Simulation summary

1. SiC₂N₄ (space group Pn3̄m): DFT-HSE06 calculated smallest direct gap 5.568 eV
2. Mg₂Zn₂HfSnO₈ (space group C2/m): DFT (LDA) hole mass (harmonic mean over directions) 1.671 m_e